First-principles data

At the r²SCAN+rVV10 level, a wurtzite Al0.67Sc0.33N(0001) film sandwiched between two Nb(111) electrodes under short-circuit boundary conditions (8 cation planes thick, ordered alloy with zigzag chains of the rarer cation, bcc Nb strained to fit the film, abrupt single-domain model, planes counted from the interface that the polarization points away from) (remark: not checked against measurements; the electrode is strained by up to 5.3%) shows a DOS at the Fermi level in cation layer 7 of 0.0087 per eV per cation and a DOS at the Fermi level in cation layer 8 of 0.055 per eV per cation.

According to r²SCAN+rVV10, a wurtzite Al0.67Sc0.33N(0001) film sandwiched between Ta-terminated TaN(111) electrodes under short-circuit conditions (8 cation planes thick, ordered alloy with zigzag chains of the rarer cation, rock-salt TaN strained to fit the film, abrupt single-domain model, polarized from bottom to top, with one N moved from the film's outermost layer into the electrode at the bottom interface, one per 55 Å², neutral cell, planes counted from the interface that the polarization points away from) (remark: not checked against measurements; the electrode is strained by up to 5.4%; an electrode reconstructed) has a DOS at the Fermi level in cation layer 7 of 0.0075 per eV per cation and a DOS at the Fermi level in cation layer 8 of 0.032 per eV per cation.

At the r²SCAN+rVV10 level, a ferroelectric o-phase (Pca21) ZrO2 (001) layer between two grounded Mo (110) contacts (8 cation planes thick, bcc Mo strained to fit the film, abrupt single-domain model, polarization counted from cubic fluorite, polarized from bottom to top, with one O moved from the film's outermost layer into the electrode at the bottom interface, one per 80 Å², neutral cell, planes counted from the interface that the polarization points away from) (remark: not checked against measurements) shows a DOS at the Fermi level in cation layer 7 of 0.0081 per eV per cation and a DOS at the Fermi level in cation layer 8 of 0.16 per eV per cation.

According to r²SCAN+rVV10, (001)-oriented polar orthorhombic Hf0.5Zr0.5O2 (space group Pca2_1) between short-circuited titanium-terminated TiN(111) electrodes (8 cation planes thick, ordered alloy, rock-salt TiN strained to fit the film, single domain, polarization counted from cubic fluorite, with Al in place of all the outermost cations and 1/2 O removed for each outermost cation at its top interface, polarized toward the top interface, planes counted from the interface that the polarization points away from) (remark: not checked against measurements; an interface reacted) has a DOS at the Fermi level in cation layer 7 of 0.023 per eV per cation and a DOS at the Fermi level in cation layer 8 of 0.034 per eV per cation.

According to r²SCAN+rVV10, a wurtzite AlN(0001) film sandwiched between two Al(111) electrodes under short-circuit boundary conditions (8 cation planes thick, fcc Al strained to fit the film, abrupt single-domain model, polarized from bottom to top, with one N vacancy in the layer of cation plane 4 from the bottom, one per 58 Å², neutral cell, planes counted from the interface that the polarization points away from) (remark: not checked against measurements; an electrode reconstructed) has a DOS at the Fermi level in cation layer 7 of 0.0043 per eV per cation and a DOS at the Fermi level in cation layer 8 of 0.035 per eV per cation.

According to r²SCAN+rVV10, a ferroelectric o-phase (Pca21) HfO2 (001) layer between two grounded Mo (110) contacts (8 cation planes thick, bcc Mo strained to fit the film, abrupt single-domain model, polarization counted from cubic fluorite, with 1/2 O removed and 1/2 N added for each outermost cation at its top interface, polarized away from the top interface, planes counted from the interface that the polarization points away from) (remark: not checked against measurements) has a DOS at the Fermi level in cation layer 7 of 0.0071 per eV per cation and a DOS at the Fermi level in cation layer 8 of 0.18 per eV per cation.

According to r²SCAN+rVV10, a shorted capacitor of polar (Pca21) HfO2 (001) between Pt(110) electrodes (8 cation planes thick, fcc Pt strained to fit the film, abrupt single-domain model, polarization counted from cubic fluorite, polarized from bottom to top, with one O moved from the film's outermost layer into the electrode at the bottom interface, one per 79 Å², neutral cell, planes counted from the interface that the polarization points away from) (remark: not checked against measurements; the electrode is strained by up to 6.2%; an electrode reconstructed; the defect may be spread over several sites) has a DOS at the Fermi level in cation layer 7 of 0.0032 per eV per cation and a DOS at the Fermi level in cation layer 8 of 0.043 per eV per cation.

According to r²SCAN+rVV10, a wurtzite Al0.67Sc0.33N(0001) film sandwiched between Ti-terminated TiN(111) electrodes under short-circuit conditions (8 cation planes thick, ordered alloy with zigzag chains of the rarer cation, rock-salt TiN strained to fit the film, abrupt single-domain model, polarized from bottom to top, with one added H atom in the layer of cation plane 7 from the bottom, one per 55 Å², neutral cell, planes counted from the interface that the polarization points away from) (remark: not checked against measurements; the electrode is strained by up to 5.6%) has a DOS at the Fermi level in cation layer 7 of 0.0036 per eV per cation and a DOS at the Fermi level in cation layer 8 of 0.014 per eV per cation.